Calculated properties

BaBr<sub>2</sub>F<sub>8</sub> (No. 82), neutral V<sub>F</sub> center (site 1 of 4), calculated in a cell of 44 atoms; vdW-DF2; net spin moment of the cell 1 μB; largest spin moment on one atom 0.548 μB
SnSb2Te4 (R-3m), Co substituting for Sn, 1 in 4; r²SCAN+rVV10 (remark: doubtful: the moment doesn't fit the electron count, so bands are partly filled on this k-mesh); net spin moment of the cell 2.405 μB; largest spin moment on one atom 1.973 μB
γ′-Ni3Al (Pm-3m), Au substituting for Al, 1 in 8; HSE06 hybrid DFT (remark: doubtful); net spin moment of the cell 11.51 μB
ZnAl<sub>2</sub>Te<sub>4</sub> (No. 82), Fe<sub>Zn</sub> center, 1 out of 5; DFT (PBEsol); net spin moment of the cell 4 μB; largest spin moment on one atom 3.076 μB
MnAlF<sub>5</sub> (No. 63), Cu<sub>Mn</sub> center, 1 out of 6; optPBE-vdW (remark: doubtful: the moment doesn't fit the electron count, so bands are partly filled on this k-mesh); net spin moment of the cell 25.47 μB; largest spin moment on one atom 4.579 μB
double perovskite MgLa<sub>2</sub>GeO<sub>6</sub>, Bi<sub>Ge</sub> center, 1 out of 7; r²SCAN-L; net spin moment of the cell 1 μB; largest spin moment on one atom 0.260 μB
Pt<sub>3</sub>Al (No. 140), Cr<sub>Al</sub> center, 1 out of 8; HSE12s (remark: doubtful); net spin moment of the cell 3.372 μB
Mg<sub>3</sub>CdZn<sub>2</sub>S<sub>6</sub> (No. 160), P<sub>S</sub> center (site 5 of 6), 1 out of 18; r2SCAN meta-GGA (remark: doubtful: the moment doesn't fit the electron count, so bands are partly filled on this k-mesh); net spin moment of the cell 0.750 μB; largest spin moment on one atom 0.243 μB